Simulation summary

Task: estimate the PBEsol (partly with r2SCAN force constants) + T-matrix and Boltzmann transport result for interstitial O in cubic BAs (F-43m) (neutral) (remark: the same calculation in r2SCAN missed its lab check; from a small supercell, whose images affect the defect strongly; rough, as an atom is too loosely held to be harmonic).
Answer: lattice thermal conductivity at 300 K (1e17 defects/cm³) 1240 W/(m K), lattice thermal conductivity at 300 K (1e18 defects/cm³) 1140 W/(m K), lattice thermal conductivity at 300 K (1e19 defects/cm³) 680 W/(m K), lattice thermal conductivity at 300 K (1e20 defects/cm³) 214 W/(m K) and lattice thermal conductivity at 300 K (1e21 defects/cm³) 78.2 W/(m K)

Task: estimate the r2SCAN + T-matrix and Boltzmann transport result for a substitutional scandium dopant (Sc_C) in C (#227) (charge +1, no free-carrier scattering, 1e20 defects/cm³) (remark: this method missed its lab check on dopants that give free carriers; rough, as its electronic state depends on the k-points).
Answer: lattice thermal conductivity at 300 K (free paths limited by boundaries to 20 nm) 58.1 W/(m K), lattice thermal conductivity at 300 K (free paths limited by boundaries to 100 nm) 142 W/(m K) and lattice thermal conductivity at 300 K (free paths limited by boundaries to 1000 nm) 251 W/(m K)

Task: estimate the r2SCAN + T-matrix and Boltzmann transport result for Mg on Ga's site in ZnInGaO4 (R3m) (ordered model, charge -1, no free-carrier scattering, 1e20 defects/cm³, averaged over directions) (remark: this method missed its lab check on dopants that give free carriers; the defect's scattering is probably a little low; the real, disordered material conducts heat much less well).
Answer: lattice thermal conductivity at 300 K (free paths limited by boundaries to 20 nm) 5.48 W/(m K), lattice thermal conductivity at 300 K (free paths limited by boundaries to 100 nm) 9.88 W/(m K) and lattice thermal conductivity at 300 K (free paths limited by boundaries to 1000 nm) 16.8 W/(m K)

Q: What does HSE06 (partly with r2SCAN force constants) + T-matrix and Boltzmann transport give for gallium-site boron (B_Ga) in β-Ga2O3 (tetrahedral Ga site, neutral, B relaxed off the site, 1e20 defects/cm³, averaged over directions) (remark: the same calculation in r2SCAN missed its lab check)?
A: The lattice thermal conductivity at 300 K (free paths limited by boundaries to 20 nm) is 5.04 W/(m K), the lattice thermal conductivity at 300 K (free paths limited by boundaries to 100 nm) is 7.85 W/(m K) and the lattice thermal conductivity at 300 K (free paths limited by boundaries to 1000 nm) is 11.6 W/(m K).

Task: estimate the HSE06 (partly with r2SCAN force constants) + T-matrix and Boltzmann transport result for Cr on Si's site in beta-Si3N4 (P63/m) (neutral, 2 unpaired electrons, averaged over directions) (remark: the same calculation in r2SCAN missed its lab check; leaves out scattering by the defect's spin or reorientation; this method makes the pure crystal's conductivity far too high).
Answer: lattice thermal conductivity at 300 K (1e17 defects/cm³) 204 W/(m K), lattice thermal conductivity at 300 K (1e18 defects/cm³) 201 W/(m K), lattice thermal conductivity at 300 K (1e19 defects/cm³) 179 W/(m K), lattice thermal conductivity at 300 K (1e20 defects/cm³) 108 W/(m K) and lattice thermal conductivity at 300 K (1e21 defects/cm³) 45.3 W/(m K)

Q: What does PBEsol (partly with r2SCAN force constants) + T-matrix and Boltzmann transport give for magnesium-site cerium (Ce_Mg) in MgO (charge +2, no free-carrier scattering, 1e20 defects/cm³) (remark: the same calculation in r2SCAN missed its lab check on dopants that give free carriers)?
A: The lattice thermal conductivity at 300 K (with only the defect's mass change) is 43.3 W/(m K).

Q: What does PBEsol (partly with r2SCAN force constants) + T-matrix and Boltzmann transport give for interstitial magnesium (Mg_i) in Ge (charge +2, no free-carrier scattering, 1e20 defects/cm³) (remark: the same calculation in r2SCAN missed its lab check on dopants that give free carriers; the host's gap nearly or wholly closes in this functional)?
A: The lattice thermal conductivity at 300 K (free paths limited by boundaries to 20 nm) is 5.85 W/(m K), the lattice thermal conductivity at 300 K (free paths limited by boundaries to 100 nm) is 11.9 W/(m K) and the lattice thermal conductivity at 300 K (free paths limited by boundaries to 1000 nm) is 22.8 W/(m K).

Task: estimate the r2SCAN + T-matrix and Boltzmann transport result for indium-site cadmium (Cd_In) in InP (charge -1, no free-carrier scattering, 1e20 defects/cm³) (remark: this method missed its lab check on dopants that give free carriers; the defect's scattering is probably a little low).
Answer: lattice thermal conductivity at 300 K (free paths limited by boundaries to 20 nm) 4.45 W/(m K), lattice thermal conductivity at 300 K (free paths limited by boundaries to 100 nm) 11.2 W/(m K) and lattice thermal conductivity at 300 K (free paths limited by boundaries to 1000 nm) 26.2 W/(m K)

Task: estimate the HSE06 (partly with r2SCAN force constants) + T-matrix and Boltzmann transport result for gallium-site scandium (Sc_Ga) in GaAs (neutral) (remark: the same calculation in r2SCAN missed its lab check; from a small supercell, whose images affect the defect strongly).
Answer: lattice thermal conductivity at 300 K (1e17 defects/cm³) 46.1 W/(m K), lattice thermal conductivity at 300 K (1e18 defects/cm³) 45.6 W/(m K), lattice thermal conductivity at 300 K (1e19 defects/cm³) 41.7 W/(m K), lattice thermal conductivity at 300 K (1e20 defects/cm³) 27.6 W/(m K) and lattice thermal conductivity at 300 K (1e21 defects/cm³) 12.2 W/(m K)

Q: What does HSE06 (partly with r2SCAN force constants) + T-matrix and Boltzmann transport give for Ga on In's site in zinc-blende InAs (F-43m) (neutral, 1e20 defects/cm³) (remark: the same calculation in r2SCAN missed its lab check)?
A: The lattice thermal conductivity at 300 K (free paths limited by boundaries to 20 nm) is 3.18 W/(m K), the lattice thermal conductivity at 300 K (free paths limited by boundaries to 100 nm) is 7.05 W/(m K) and the lattice thermal conductivity at 300 K (free paths limited by boundaries to 1000 nm) is 14.8 W/(m K).

Task: estimate the PBEsol (partly with r2SCAN force constants) + T-matrix and Boltzmann transport result for interstitial Fe in diamond cubic Si (Fd-3m) (neutral, 2 unpaired electrons, 1e20 defects/cm³) (remark: the same calculation in r2SCAN missed its lab check; leaves out scattering by the defect's spin or reorientation; from a small supercell, whose images affect the defect strongly).
Answer: lattice thermal conductivity at 300 K (with only the defect's force-constant change, as if it had no mass) 113 W/(m K)

Q: What does PBEsol (partly with r2SCAN force constants) + T-matrix and Boltzmann transport give for aluminum-site scandium (Sc_Al) in AlN (neutral, averaged over directions) (remark: the same calculation in r2SCAN missed its lab check)?
A: The lattice thermal conductivity at 300 K (1e17 defects/cm³) is 312 W/(m K), the lattice thermal conductivity at 300 K (1e18 defects/cm³) is 309 W/(m K), the lattice thermal conductivity at 300 K (1e19 defects/cm³) is 281 W/(m K), the lattice thermal conductivity at 300 K (1e20 defects/cm³) is 185 W/(m K) and the lattice thermal conductivity at 300 K (1e21 defects/cm³) is 77.4 W/(m K).

Task: estimate the HSE06 (partly with r2SCAN force constants) + T-matrix and Boltzmann transport result for aluminum-site tungsten (W_Al) in sapphire (Al2O3) (charge +3, no free-carrier scattering, 1e20 defects/cm³) (remark: the same calculation in r2SCAN missed its lab check on dopants that give free carriers; the defect's scattering is probably a little low).
Answer: lattice thermal conductivity at 300 K (perpendicular to c) 22.3 W/(m K) and lattice thermal conductivity at 300 K (along c) 23.2 W/(m K)

Q: What does PBEsol (partly with r2SCAN force constants) + T-matrix and Boltzmann transport give for gallium-site boron (B_Ga) in GaP (neutral, 1e20 defects/cm³) (remark: the same calculation in r2SCAN missed its lab check)?
A: The lattice thermal conductivity at 300 K (free paths limited by boundaries to 20 nm) is 6.40 W/(m K), the lattice thermal conductivity at 300 K (free paths limited by boundaries to 100 nm) is 14.3 W/(m K) and the lattice thermal conductivity at 300 K (free paths limited by boundaries to 1000 nm) is 31.7 W/(m K).

Task: estimate the HSE06 (partly with r2SCAN force constants) + T-matrix and Boltzmann transport result for boron-site arsenic (As_B) in BN (#216) (charge +1, 1 unpaired electron, no free-carrier scattering, 1e20 defects/cm³) (remark: the same calculation in r2SCAN missed its lab check on dopants that give free carriers; the defect's scattering is probably a little low; leaves out scattering by the defect's spin or reorientation; from a small supercell, whose images affect the defect strongly).
Answer: lattice thermal conductivity at 300 K (free paths limited by boundaries to 20 nm) 55.1 W/(m K), lattice thermal conductivity at 300 K (free paths limited by boundaries to 100 nm) 126 W/(m K) and lattice thermal conductivity at 300 K (free paths limited by boundaries to 1000 nm) 206 W/(m K)

Task: estimate the PBEsol (partly with r2SCAN force constants) + T-matrix and Boltzmann transport result for Si on B's site in zinc-blende BP (F-43m) (charge +1, no free-carrier scattering) (remark: the same calculation in r2SCAN missed its lab check on dopants that give free carriers).
Answer: lattice thermal conductivity at 300 K (1e17 defects/cm³) 495 W/(m K), lattice thermal conductivity at 300 K (1e18 defects/cm³) 486 W/(m K), lattice thermal conductivity at 300 K (1e19 defects/cm³) 432 W/(m K), lattice thermal conductivity at 300 K (1e20 defects/cm³) 284 W/(m K) and lattice thermal conductivity at 300 K (1e21 defects/cm³) 131 W/(m K)